DFT results

Ba2CaI3Cl3 [P31m] / r2SCAN / ε∞ 3.65
SrPtSb-type BaPtAs / PBEsol / logarithmic average phonon frequency ω_log 8.2 meV / clean-limit London penetration depth 64 nm / ξ0 (clean limit) 66 nm / relative width of the superconducting gap distribution on the Fermi surface 51 % / twice the first moment of the Eliashberg function α²F(ω) 96 meV²
MgNiSi [Pnma, #62] / r2SCAN / crystallographic density Dx 4.37 g/cm3 / ΔE vs. competing phases -34 meV/atom / energy of cohesion 4.11 eV/atom / Fermi-level density of states 0.36 per eV per atom
Y2Pt2Ge3As [Immm, #71] / r2SCAN / crystallographic density Dx 9.21 g/cm3 / ΔE vs. competing phases 110 meV/atom / energy of cohesion 5.20 eV/atom / Fermi-level density of states 0.18 per eV per atom